When SrInGe4N7 (space group P6_3mc) is calculated with r2SCAN meta-GGA, the magnetic moment is 0.00 μ_B/atom.
When Au2InBi2 (space group P6_3/mmc) is calculated with r²SCAN+rVV10, the magnetic moment is 0.00 μ_B/atom.